Calculated properties

Formula  Symmetry  Method  Calculated least direct gap by G0W0 with spin-orbit coupling [eV]  Calculated excess of the least direct gap over the band gap by G0W0 with spin-orbit coupling [eV]
ScAlCO  P63mc  G₀W₀@r2SCAN  3.76  1.19
BaSnSi3O9  P-6c2  G₀W₀@r2SCAN (with r2SCAN's spin-orbit coupling added)  7.36  0.23